Computed values

formula  symmetry  case  theory  result
Al (aluminum)  Fm-3m  adsorbed N* on the (111) facet, N in a mid-terrace hcp site on unreconstructed vicinal (332), coordinated to 3 terrace Al, close-packed B-type steps (triangular microfacet), terrace width 13.1 Å, one N per 8.5 Å of step  GGA-PBEsol  height relative to the unrelaxed terrace 0.59 Å; closest N-Al contact 1.84 Å
Cu (copper)  Fm-3m  Ge impurity on the (100) surface, stepped (9 -1 1) surface without reconstruction, 11.4 Å terraces, steps parallel to [011], one first-layer Cu at the terrace center replaced by Ge for every 7.6 Å of step  GGA-PBEsol  height relative to the unrelaxed terrace 0.15 Å; closest Ge-Cu contact 2.48 Å
TiN  Fm-3m  adsorbed atomic O on the (100) surface, unreconstructed, with the step along [010], on the vicinal (501) surface with terraces 10.5 Å wide, one O per 8.4 Å of step, with O in the terrace's middle, bonded to 1 N of the terrace and 2 Ti of the terrace  GGA-PBEsol  height relative to the unrelaxed terrace 1.22 Å; closest O-N contact 1.45 Å